First-principles data

Task: estimate the PBEsol result for a CuInP2S6-type monolayer of CuBiP2Se6 (relaxed from a polar start, dipole pointing up) (remark: the same calculation in r2SCAN+rVV10 missed its lab check; another form is lower than the polar one).
Answer: height of the mobile cation above the layer's middle 1.246 Å